Calculated properties

r2SCAN+rVV10 gives a lone Nb ad-atom on Pt(111) (remark: this method missed its lab check on barriers; the program warned about an electronic state) an Ea for hopping along the fast-diffusion direction of 0.267 eV.